{"formula": "Mo3Al2C", "sg": "P4132", "case": "(110) surface", "xc": "the study of adsorption in HSE06+D4 (starting from r²SCAN's structures)", "HSE06-D4 Ead of H [eV]": -1.03, "HSE06-D4 Ead of N [eV]": -1.37, "E_ads(H) − E_ads(N) (HSE06+D4) [eV]": 0.34}